Computed values

According to r2SCAN+rVV10, one Sc atom on free-standing graphene with a divacancy whose 4 rim atoms are replaced by N and O in turn (at the transition state for passing through) (remark: the spin state depends on the k-mesh) has a Hirshfeld atomic spin moment, Sc of 0.65 μ_B and a N↑ − N↓ of 1 μ_B.